Computed values

According to ωB97M-V//r²SCAN+rVV10 with a CCSD(T) cluster correction, the etch step (*O)SiF3 + HF(g) + NH3(g) → *OH + NH3(g) + SiF4(g) (HF breaking the last Si-O back bond, with NH3 as the proton's relay; once the site has reacted with 2 HF) on a-SiO2 surface, OH coverage 4.1 nm⁻² (one Si at the site coordinated before the step to F at 1.57, 1.57 and 1.57 Å and O at 1.59 Å, 1.45 nm² simulation cell) (remark: r2SCAN+rVV10 missed its lab check on barriers; a higher saddle may lie on the way; a lower path may exist; one patch of a glass that a learned potential made; one site of one small amorphous model; the saddle covers only a later part of the step; the saddle may be that of another motion; the surface is metastable, as it has a lower form) has an activation energy from the initial state of 0.87 eV and an overall energy barrier, desorption included (largest energy rise from any state to any later state) of 1.62 eV.